Computed values

1. Ga2SeS, 2D sheet, -1% biaxial strain in its plane: PBE m_e* 0.20 m0
2. Cs2YAgF6 (#225), +4.5% biaxial strain in the (110) plane, other dimensions held: AM05 m_e* 0.64 m0
3. TiMoN2O2 (#12), +0.5% biaxial strain in the (010) plane: GLLB-SC m_e* 1.19 m0
4. h-boron nitride (#194), -3% uniaxial strain along [11-20]: GFN1-xTB (tight binding) m_e* 0.71 m0
5. ThTi2O6 (C2/m): PBEsol (remark: doubtful) m_e* 1.67 m0
6. MgBiSbSe4 (#12): PBEsol (remark: doubtful: the differences between the cells may be largely numerical noise or rounding) m_e* 0.27 m0
7. HfSn2SiO8 (#35), -1.5% uniaxial strain along [010]: r²SCAN+rVV10 m_e* 0.34 m0
8. Ga4Se3S (#156), -1.5% biaxial strain in the (0001) plane: LDA m_e* 0.18 m0
9. ZrSi2O6 (#21): PBEsol m_e* 0.62 m0
10. lead niobate (PbNb2O6) (#146), +1% biaxial strain in the (0001) plane: PBE (remark: doubtful) m_e* 4.05 m0
11. CdInAlO4 (#160), -2% uniaxial strain along [11-20]: PBEsol+D3 (remark: doubtful: the differences between the cells may be largely numerical noise or rounding) m_e* 0.22 m0
12. YSc2InN4 (P2/m), +3.6% biaxial strain in the (001) plane, other dimensions held: PBEsol m_e* 0.29 m0
13. K4PCl (#187): optB86b-vdW m_e* 0.18 m0
14. Al2AsSb (#115): r²SCAN m_e* 0.18 m0
15. Ag2BiS3 (#14): PBEsol (remark: doubtful) m_e* 0.95 m0
16. Cs2ScTlCl6 (#225), +0.8% biaxial strain in the (001) plane: PBEsol m_e* 1.61 m0
17. AlGa3O6 (R3), -0.8% biaxial strain in the (10-10) plane: PBEsol m_e* 0.28 m0
18. InGaAlP3 (#156): r²SCAN+rVV10 m_e* 0.13 m0
19. InGa3P2As2 (#25), +0.5% biaxial strain in the (001) plane: PBEsol m_e* 0.05 m0
20. MgCd4ZnTe6 (#8): LDA m_e* 0.07 m0
21. cubic zinc telluride: rSCAN m_e* 0.11 m0; vs measured: electron mass = 0.122 m_e (cubic)
22. ditantalum pentoxide (Ta2O5) (#65), -1.5% uniaxial strain along [010]: PBEsol (remark: doubtful) m_e* 0.39 m0
23. La2YAl3O9 (#65), +0.8% biaxial strain in the (001) plane: optB88-vdW m_e* 0.52 m0
24. Bi2ScAlO6 (#123): mBJ m_e* 0.23 m0